Calculated properties

1. the reaction Al(CH3)2Cl* → Al(CH3)Cl* + CH3* on Al/Ni-terminated NiAl(110) precovered with 22.4 Ni per nm², 0.94 nm² cell: harmonic transition-state theory on RPBE//rev-vdW-DF2 (remark: the surface itself rearranges; the program warned about an electronic state; the layer rearranges into a higher form than its reference, and a lower one may exist; may be too fast, as any rise to the separated fragments isn't counted) log10 of the forward rate constant in s⁻¹ at 200 °C 4.8, log10 of the forward rate constant in s⁻¹ at 300 °C 6.2, log10 of the forward rate constant in s⁻¹ at 400 °C 7.1
2. Zr adatom on free-standing single-layer hexagonal BN with a four-atom vacancy (one N plus its three nearest neighbours) whose 6 rim atoms are singly H-terminated, where it lands, in a periodic sheet of 74 atoms: r2SCAN+rVV10 highest occupied molecular orbital (HOMO) energy with respect to the vacuum on the atom's side of the sheet -3.15 eV, bottom empty electronic level, measured from the vacuum level on the side where the atom sits -2.08 eV
3. bismuth-doped P6₃mc GaN with 1.39% substitution on the nitrogen sublattice (6.1×10²⁰ dopant atoms/cm³), periodic array of neutral dopants, at the undoped r2SCAN lattice, no spin-orbit coupling: r2SCAN meta-GGA (remark: not checked against measurements) conduction band velocity renormalization v/v$_{undoped}$ at the nominal Fermi level for one electron per dopant (corrected for Brillouin-zone folding) 0.99, unfolded conduction band (CB) weight at the Fermi level for an electron density equal to the dopant density 94 %, Bi contribution to the conduction band at the energy reached by filling it with one electron per dopant 0.7 %, site-projected conduction-band weight (replaced atom, before doping, at the level reached with one electron per dopant) 0.9 %
4. non-crystalline In–Ga–Zn oxide with [In]:[Ga]:[Zn] = 2:1:2, metal atom (of those within 4 Å) whose 1s level changes most at an O vacancy (charge +2): LAK on r2SCAN geometries (remark: such values missed their lab check, which had only other elements; a learned potential made the glass; some sites include a lasting rearrangement of the glass) mean absolute ¹¹⁵In NQCC (C_Q) for 15 sites occupied by In 313 MHz, ¹¹⁵In nuclear quadrupole coupling constant C_Q (absolute value, minimum over 15 indium sites) 133 MHz, ¹¹⁵In C_Q magnitude (max. of 15 In sites) 623 MHz, 1σ scatter of absolute ¹¹⁵In C_Q values over 15 sites occupied by In 115 MHz, unsigned ¹¹⁵In QCC (C_Q), avg. of the 6 sites with In–O CN of 4 379 MHz, unsigned ¹¹⁵In QCC (C_Q), avg. of the 6 sites with In–O CN of 5 291 MHz